DFT results

At the SCAN level, ZnAg₂SiSe₂S₂ in #7 (remark: doubtful: it includes the strain energy of another functional's geometry) shows an E_mix (ref. Ag₂ZnSiS₄ and Ag₂ZnSiSe₄, both Pmn21) of 2.106 meV per atom.